Calculated properties

According to harmonic transition-state theory on optB88-vdW//rev-vdW-DF2, the reaction Co(CH3CH(CH2)CH3)(tmeda)Cl* → Co(tmeda)Cl* + CH3CH(CH2)CH3* on Al/Co-terminated CoAl(110) (tmeda: tetramethylethylenediamine) (remark: the same calculation in rev-vdW-DF2 missed its lab check on barriers; a bond is so stretched that an adsorbate may be little more than its pieces; no saddle was found on the path; further bonds break past the saddle) has a log10 kf(200 °C) in s⁻¹ of 11.9, a log10 kf(300 °C) in s⁻¹ of 12.1 and a log10 kf(400 °C) in s⁻¹ of 12.3.